Computed values

Cd4HgS2Te3 [Cm], +1% biaxial strain in the (100) plane; DFT-PBE; strain energy: 1.021 meV per atom; average in-plane stress (tensile positive): 0.603 GPa
Ti2CN [P4/mmm], +3% biaxial strain in the (001) plane, other dimensions held; LDA (VWN) (remark: doubtful: it includes the strain energy of another functional's geometry); strain energy: 59.95 meV per atom
W2S3Se [Cm], +2% biaxial strain in the (100) plane, other dimensions held; PBE+D3(BJ); strain energy: 11.99 meV per atom; average in-plane stress (tensile positive): 5.345 GPa
Cu3Zn2Al5 [Cm], +2.4% uniaxial strain along [001]; PET-OMAD-S (machine-learned potential); strain energy: 1.758 meV per atom; uniaxial stress (tension positive): 1.559 GPa
Si₅C₄Ge [Imm2, #44], ε_biax = -0.75% in the (001) plane; PET-OMat-S (machine-learned potential); strain energy: 1.290 meV per atom; average in-plane stress (tensile positive): -2.343 GPa
Pb₆S₃SeTe₂ [C2/m, #12], (100) biaxial strain, ε∥ = +1%, ε⊥ = 0; PET-OMAD-S (machine-learned potential); strain energy: 1.947 meV per atom; average in-plane stress (tensile positive): 1.061 GPa
MgZn₃O₄ [P3m1, #156], ε_biax = +2.4% in the (112̄0) plane; DFT-PBEsol; strain energy: 8.017 meV per atom; average in-plane stress (tensile positive): 4.647 GPa
CrFeGa₂ [P4/mmm, #123], uniaxial strain ε = +0.8% along [110]; MACE-MPA-0 (machine-learned potential); strain energy: 0.384 meV per atom; uniaxial stress (tension positive): 1.134 GPa
SnSi₅Ge₆ [Pm, #6], sheared by +5.4% between the [010] and [100] axes; GFN1-xTB (tight binding); strain energy: 7.976 meV per atom; shear stress: 1.975 GPa
cubic BaZrO₃, (001) biaxial strain, ε∥ = +3%, ε⊥ = 0; AM05; strain energy: 29.61 meV per atom; average in-plane stress (tensile positive): 9.941 GPa
Zn₄S₃Se [P3m1, #156], +2% [112̄0] uniaxial strain, lateral dimensions fixed; Stillinger-Weber (force field); strain energy: 3.076 meV per atom; uniaxial stress (tension positive): 2.421 GPa
Sn₃C₂Ge [I4̄m2, #119], uniaxial strain ε = +1.5% along [110]; DFT-PBEsol; strain energy: 1.377 meV per atom; uniaxial stress (tension positive): 1.532 GPa
InBNP [P3m1, #156], ε_biax = -2.4% in the (0001) plane; PET-MAD-S 1.6+D3(BJ) (machine-learned potential); strain energy: 15.69 meV per atom; average in-plane stress (tensile positive): -8.076 GPa
Ta3Mn3Sb2 [Pmm2], -2.4% biaxial strain in the (010) plane; PET-OMat-S (machine-learned potential); strain energy: 16.36 meV per atom; average in-plane stress (tensile positive): -6.872 GPa
In₂GaAs₂Sb [Imm2, #44], ε_biax = +1.5% in the (001) plane; MACE-MPA-0 (machine-learned potential); strain energy: 2.216 meV per atom; average in-plane stress (tensile positive): 0.784 GPa
Pt₃Ni₃Al₂ [Pmmm, #47], (001) biaxial strain, ε∥ = +2.4%, ε⊥ = 0; EAM (force field); strain energy: 17.08 meV per atom; average in-plane stress (tensile positive): 8.170 GPa
Ge9Si [R3m], +1% uniaxial strain along [11-20]; MACE-MPA-0 (machine-learned potential); strain energy: 0.799 meV per atom; uniaxial stress (tension positive): 1.106 GPa
tetragonal PbTiO3 [P4mm], +3.6% biaxial strain in the (100) plane; MS2 (remark: doubtful: it includes the strain energy of another functional's geometry); strain energy: 11.87 meV per atom
rock-salt SnS [Fm-3m], +1% biaxial strain in the (001) plane; DFT-PBEsol; strain energy: 1.996 meV per atom; average in-plane stress (tensile positive): 1.577 GPa
C16 Al₂Cu, (001) biaxial strain, ε∥ = +3%, ε⊥ = 0; EAM (force field); strain energy: 21.82 meV per atom; average in-plane stress (tensile positive): 7.392 GPa
Pt4GeSi3 [Pm], -1% uniaxial strain along [010]; MACE-MPA-0 (machine-learned potential); strain energy: 0.626 meV per atom; uniaxial stress (tension positive): -1.289 GPa
AlBNP [P-6m2], -1% biaxial strain in the (0001) plane; PBE+D3; strain energy: 5.568 meV per atom; average in-plane stress (tensile positive): -6.047 GPa
rhombohedral BiFeO3 [R3c], +3% biaxial strain in the (0001) plane, other dimensions held; MACE-MPA-0 (machine-learned potential); strain energy: 21.33 meV per atom; average in-plane stress (tensile positive): 8.081 GPa
Cd₃Hg₂S₃Se₂ [R3m, #160], ε_biax = -0.5% in the (0001) plane; DFT (r2SCAN); strain energy: 0.377 meV per atom; average in-plane stress (tensile positive): -0.447 GPa